Calculated properties

RPBE run on Al self-diffusion along the Σ3 (111)[1-10] symmetric tilt grain boundary in fcc Al (remark: the same calculation in r2SCAN missed its lab check) finished: Q ∥ [1-10] (incl. any defect formation) = 1.15 eV, Q ∥ [11-2] (incl. any defect formation) = 1.15 eV, minimum activation energy over directions, referenced to bulk diffusion = -0.09 eV
DFT (PBEsol) run on F diffusion along the Σ3 (111)[1-10] symmetric tilt grain boundary in bcc Mo (remark: the same calculation in r2SCAN missed its lab check) finished: Q ∥ [1-10] (incl. any defect formation) = 0.88 eV, Q ∥ [11-2] (incl. any defect formation) = 0.88 eV, minimum activation energy over directions, referenced to bulk diffusion = 0.23 eV, segregation-corrected activation energy difference, Qgb + E_seg − Q_bulk (easiest direction) = -2.03 eV
RPBE run on oxygen diffusion along the Σ5 (310)[001] symmetric tilt grain boundary in fcc copper (remark: the same calculation in r2SCAN missed its lab check) finished: Q ∥ [001] (incl. any defect formation) = 0.27 eV, Q ∥ [1-30] (incl. any defect formation) = 0.60 eV, minimum activation energy over directions, referenced to bulk diffusion = -0.20 eV, segregation-corrected activation energy difference, Qgb + E_seg − Q_bulk (easiest direction) = -1.08 eV
DFT (PBEsol) run on Ag diffusion along the Σ5 (310)[001] symmetric tilt grain boundary in fcc Au (remark: the same calculation in r2SCAN missed its lab check; may depend on the cell's width) finished: Q ∥ [1-30] (incl. any defect formation) = 0.91 eV, minimum activation energy over directions, referenced to bulk diffusion = -0.48 eV, segregation-corrected activation energy difference, Qgb + E_seg − Q_bulk (easiest direction) = -0.50 eV
DFT (r2SCAN) run on W self-diffusion in bulk bcc W (remark: this method missed its lab check) finished: activation energy of diffusion, Ea, with any defect formation energy included = 5.49 eV
DFT (PBEsol) run on O diffusion along the Σ7 (321)[-111] symmetric tilt grain boundary in fcc Rh (remark: the same calculation in r2SCAN missed its lab check) finished: Q ∥ [-111] (incl. any defect formation) = 0.64 eV, Q ∥ [1-45] (incl. any defect formation) = 1.00 eV, minimum activation energy over directions, referenced to bulk diffusion = -0.84 eV, segregation-corrected activation energy difference, Qgb + E_seg − Q_bulk (easiest direction) = -2.06 eV
DFT (r2SCAN) run on C diffusion in bulk hcp Ru (remark: this method missed its lab check) finished: activation energy of diffusion, Ea, with any defect formation energy included = 1.46 eV